Task: estimate the r2SCAN meta-GGA result for CdMgSTe (#119) (P = 6 GPa).
Answer: volume change -7.649 %

Task: estimate the GGA-PBEsol result for Mn2FeAs (F-43m) (+1% uniaxial strain along [111]).
Answer: theoretical VBM–CBM gap 0.0 eV

Task: estimate the r2SCAN meta-GGA result for lithium rhodate(IV) (#71).
Answer: crystallographic density Dx 5.248 g/cm^3, mean nearest-neighbor separation 1.958 Å, lattice parameter a 3.009 Å, cell parameter along the b axis 3.902 Å, c-axis length 8.880 Å and Rh-site bond length averaged over the 6 nearest neighbours 1.999 Å

Q: What does AM05 give for Co6GaAl5 (#65)?
A: The average DOS within approximately ±0.4 eV of the Fermi level is 0.522 states/eV per atom.

Q: What does HSE06+D3(BJ) give for C6H5FN2 (#2) (remark: doubtful)?
A: The directional harmonic mean hole mass ⟨1/mh*⟩⁻¹ is 4.032 m₀.

Task: estimate the r2SCAN meta-GGA result for ordered Pd4Se0.5S0.5 (#81) (+1.6% uniaxial deformation along [100], cell otherwise fixed).
Answer: mean nearest-neighbor separation 2.419 Å, minimum distance from Se to its nearest neighbors 2.464 Å and longest Se bond length in the first coordination shell 2.554 Å

Task: estimate the PBEsol+DMFT result for Co2BiO6 (#162).
Answer: largest screened d-shell local moment in the paramagnetic phase 0.488 μ_B, largest equal-time local magnetic moment of any d shell 1.458 μ_B and QP mass enhancement 1.646

Task: estimate the r2SCAN+rVV10 result for Sc2Rh4ZnSn (#166).
Answer: formation energy from the elements -0.9 eV per atom

Q: What does r2SCAN meta-GGA give for CuPAsN (#24) (remark: doubtful)?
A: The formation energy from the elements is 0.1 eV per atom.

Task: estimate the GGA-PBEsol result for ZrFeRhIn (F-43m).
Answer: bulk modulus 184 GPa

Q: What does TPSS give for HfNi2Si2 (#139)?
A: The average DOS within approximately ±0.2 eV of the Fermi level is 0.514 states/eV per atom.

Q: What does GGA-PBEsol give for Sr4V3O10 (I4/mmm) (remark: not the ground state)?
A: The average DOS within approximately ±0.4 eV of the Fermi level is 0.321 states/eV per atom, the spin polarization P close to the Fermi level is 19.07 % and the largest on-site spin moment is 0.369 μ_B.

Q: What does GGA-PBEsol give for Lu2Fe17 (#166)?
A: The atomic volume is 12 Å^3/atom.

Q: What does PET-OMat-S (machine-learned potential) give for Ag5Al3 (P3m1)?
A: The isotropic shear modulus μ (Hill approximation) is 21.92 GPa, the aggregate Young's modulus Y (VRH) is 60.46 GPa, the elastic tensor component C11 is 107.9 GPa, the elastic tensor component C12 is 72.59 GPa, the elastic tensor component C13 is 61.26 GPa and the elastic tensor component C33 is 150.3 GPa.

Task: estimate the r2SCAN meta-GGA result for RbK4CuBi2 (#166).
Answer: formation energy from the elements -0.4 eV per atom

Task: estimate the r2SCAN meta-GGA result for BaSrGa2F10 (#5).
Answer: atomic volume 16 Å^3/atom

Task: estimate the MACE-MPA-0 (machine-learned potential) result for NiSbO4 (I41md).
Answer: bulk modulus 148 GPa

Q: What does MACE-MPA-0+D3(BJ) (machine-learned potential) give for Mg3Nb2O8 (#12)?
A: The wavenumber of the lowest-lying optical phonon at the Brillouin zone centre (negative if imaginary) is 117.3 cm^-1.

Q: What does DFT-LDA give for Mn2Hf2CSi2 (#139) (↑↓↑↓ spin stacking of (001) planes) (remark: doubtful: it includes the strain energy of another functional's geometry)?
A: The energy referenced to the solution from a ferromagnetic initial guess is 1.92 meV per Mn atom.

Task: estimate the vdW-DF3-opt2 result for Ti2VMo2 (R-3m) (at 2 GPa).
Answer: average DOS within approximately ±0.2 eV of the Fermi level 1.280 states/eV per atom

Task: estimate the r2SCAN meta-GGA result for Al4BN4P (#160) (P = 1 GPa).
Answer: atomic volume 11 Å^3/atom

Q: What does r2SCAN meta-GGA give for Pb6SSe4Te (#156) (+2.4% (0001) biaxial strain, out-of-plane dimension fixed)?
A: The strain energy is 11.33 meV/atom and the mean in-plane stress σ∥ (positive = tensile) is 2.456 GPa.

Q: What does r2SCAN+rVV10 give for GeSn2Zn3O6 (#99)?
A: The lattice parameter a is 3.813 Å, the c-axis length is 12.07 Å, the crystallographic density Dx is 5.698 g/cm^3, the mean nearest-neighbor separation is 2.038 Å, the minimum distance from Ge to its nearest neighbors is 2.111 Å and the longest Ge bond length in the first coordination shell is 2.111 Å.

Task: estimate the HSE06 hybrid DFT result for KSrSb (#129).
Answer: theoretical direct band gap 1.847 eV and median optical transition energy 3.875 eV

Q: What does rev-vdW-DF2 give for In2S2Te (#160) (uniaxial strain ∥ [0001]: -2.25%)?
A: The theoretical VBM–CBM gap is 0.0 eV.

Task: estimate the HSE06 hybrid DFT result for Cu3CS4 (#121) (uniaxial strain ∥ [001]: -1%).
Answer: theoretical VBM–CBM gap 0.0 eV

Q: What does r2SCAN+rVV10 give for a two-dimensional structure of NbMoS4?
A: The average DOS within approximately ±0.2 eV of the Fermi level is 0.439 states/eV per atom.

Task: estimate the HSE06 hybrid DFT result for AuGa2PSe2 (#119) (fixed AgGa2PSe2 cell).
Answer: theoretical direct band gap 0.605 eV and median optical transition energy 4.752 eV

Q: What does GGA-PBEsol give for Gd2AgZn (P4/mmm) (-1% biaxial strain in the (001) plane)?
A: The lattice parameter a is 3.550 Å, the c-axis length is 7.170 Å, the crystallographic density Dx is 8.964 g/cm^3, the mean nearest-neighbor separation is 3.068 Å, the minimum distance from Zn to its nearest neighbors is 3.052 Å and the longest Zn bond length in the first coordination shell is 3.052 Å.

Q: What does MS-PBEl give for PtMn (#123) (+3% (100) biaxial strain, out-of-plane dimension fixed) (remark: doubtful: the run may have ended in a false, metastable or unconverged electronic or spin state)?
A: The average DOS within approximately ±0.4 eV of the Fermi level is 0.425 states/eV per atom.

Q: What does HSE06 hybrid DFT give for Ba5BiPO2 (#8)?
A: The theoretical direct band gap is 1.761 eV and the median optical transition energy is 3.910 eV.

Task: estimate the DFT-LDA result for TaNbSe (#107) (remark: doubtful: it includes the strain energy of another functional's geometry).
Answer: formation energy from the elements -0.5 eV per atom